DFT results

Task: estimate the DFT (PBEsol) result for Mg2YIr2 (space group I4/mmm).
Answer: compression modulus 105 GPa

Q: What does hybrid DFT (HSE06) give for orthorhombic Bi1 Mg4 Sb3 Sr2 (space group #38)?
A: The computed energy gap is 0.65 eV.